r2SCAN predicts that substitutional N on the O site (next to 1 Ir) in tetragonal Ba₂IrO₄ (space group I4/mmm) (substitution level 1/20) has a N(E) within ~0.4 eV of E_F of 0.480 states/eV per atom.
PBE predicts that orthorhombic PtPdSi₂ (space group Pmn2₁) has a N(E) within ~0.4 eV of E_F of 0.253 states/eV per atom.
PBEsol predicts that Sn substituting for Nb in Ta2NbC3 (space group P-3m1) (1 in 4) has a N(E) within ~0.4 eV of E_F of 0.335 states/eV per atom.
AM05 predicts that substitutional Li on the Pd site in C15 Laves phase BaPd₂ (space group Fd3̄m) (substitution level 1/16) (remark: doubtful) has a N(E) within ~0.4 eV of E_F of 0.332 states/eV per atom.
LDA gives Hf substituting for Zr in Zr3C2 (space group R-3c) (16.7% Hf) a N(E) within ~0.4 eV of E_F of 0.593 states/eV per atom.
PBE gives orthorhombic La₂Pt₃AuSi₄ (space group Amm2) a N(E) within ~0.4 eV of E_F of 0.397 states/eV per atom.
GFN1-xTB (tight binding) gives a sheet of NbS2 a N(E) within ~0.4 eV of E_F of 0.909 states/eV per atom.
PBE predicts that Hf substituting for Zr (next to 3 C and 3 N) in Zr4CN3 (space group R-3m) (1 in 16) has a N(E) within ~0.4 eV of E_F of 0.275 states/eV per atom.